rutile (TiO2), Mg-for-Ti substitution, charge -1, spin 1/2, about Cs symmetry, nucleus: Ti with 6 O at 1.91 to 2.02 Å, 4.54 Å from the atom with the most spin, mean of 2 alike
functional: r2SCAN on HSE06 geometries
remark: this charge is never the stable one; in a test radical the isotropic part was over 25% off the all-electron value
isotropic ⁴⁷Ti hyperfine coupling a: -0.25 MHz
axial ⁴⁷Ti hyperfine coupling b (A∥ = a + 2b): -0.19 MHz